Si₃₃.₃₃O₆₆.₆₇ glass, Feᵢ, avg. over sites by HSE06 (remark: this method failed its lab check; a learned potential made the glass; HSE06 spreads holes too much in silica) -> (+/2+) CTL above the VBM 3.14 eV, (+/2+) CTL below the CBM 4.35 eV, (0/+) CTL above the VBM 4.65 eV, (0/+) CTL below the CBM 2.84 eV
amorphous Ga2O3, In on Ga's site, mean over sites by HSE06 (remark: this method failed its lab check; a learned potential made the glass; often metastable) -> (2-/0) CTL above the VBM 4.20 eV, (2-/0) CTL below the CBM -0.47 eV
Ta₂₈.₅₇O₇₁.₄₃ glass, Oᵢ, avg. over sites by HSE06 (remark: this method failed its lab check; a learned potential made the glass) -> (0/+) CTL above the VBM 1.85 eV, (0/+) CTL below the CBM 3.03 eV, (-/0) CTL above the VBM 2.44 eV, (-/0) CTL below the CBM 2.45 eV, (2-/-) CTL above the VBM 1.61 eV, (2-/-) CTL below the CBM 3.28 eV
La₂₀Al₂₀O₆₀ glass, As_O, avg. over sites by HSE06 (remark: this method failed its lab check; a learned potential made the glass) -> (0/+) CTL above the VBM 3.22 eV, (0/+) CTL below the CBM 2.04 eV, (-/0) CTL above the VBM 2.88 eV, (-/0) CTL below the CBM 2.39 eV, (-/+) CTL above the VBM 3.05 eV, (-/+) CTL below the CBM 2.21 eV